Computed values

According to r2SCAN, Hf3ZrNi2 in #42 has a stiffness coefficient c44 of 11.9 GPa, a stiffness coefficient c55 of 17.2 GPa and a stiffness coefficient c66 of 36.7 GPa.

At the r2SCAN level, AuGaSn2 in #160 shows a DOS(EF) of 0.41 per eV per atom.

At the r2SCAN+U shifted to the HSE06 gap level, YBi3Cr4O12 in #6 shows a zero-frequency electronic refractive index of 2.41, a high-frequency dielectric constant ε∞ of 5.78, a 589 nm refractive index of 2.49, an optical birefringence (λ → ∞) of 0.022, an optical birefringence at 589 nm of 0.022 and an Abbe no. of 22.

At the r2SCAN level, FeCo3 in #225 shows a DOS(EF) of 0.89 per eV per atom.

According to r2SCAN, ScInS2 in #194 has a r2SCAN gap without SOC of 0.67 eV.

According to r2SCAN, Y3Pt4Si2 in #12 has an E_form of -1.28 eV/atom.

At the r2SCAN level, LiLa2AsO6 in #12 shows a mean atomic volume of 11.4 Å3/atom.

At the r2SCAN level, Sr6Ag3Fe5O10Se4 in C222 shows an electric field gradient Vzz at Se of 14.4 ×10²¹ V/m² and an asymmetry parameter of the electric field gradient at Se of 0.06.

At the r2SCAN level, SrBiO3 in #12 shows a r2SCAN gap without SOC of 0.61 eV.

According to r2SCAN, Ag5AuSn2 in #55 has an Ag 4d PDOS at EF (states/eV/Ag atom) of 0.056, an Au 5d PDOS at EF (states/eV/Au atom) of 0.10, a Sn 5s PDOS at EF (states/eV/Sn atom) of 0.11 and a Sn 5p PDOS at EF (states/eV/Sn atom) of 0.63.

According to r2SCAN+rVV10, W2TeSe2S in #156 has a stiffness coefficient c11 of 199 GPa, a stiffness coefficient c12 of 43.5 GPa, a stiffness coefficient c13 of 11.3 GPa, a stiffness coefficient c33 of 50.5 GPa, a stiffness coefficient c44 of 16.6 GPa and a stiffness coefficient c14 of -0.1 GPa.

At the r2SCAN+rVV10 level, MgZnTeSe in R3m shows an unsigned quadrupole coupling constant (QCC) of Zn of 0.724 MHz, a frequency of the uppermost Zn NQR line of 0.217 MHz, an electric field gradient Vzz at Te of -7.91 ×10²¹ V/m², an asymmetry parameter of the electric field gradient at Te of 0.00, an electric field gradient Vzz at Se of 5.54 ×10²¹ V/m² and an asymmetry parameter of the electric field gradient at Se of 0.00.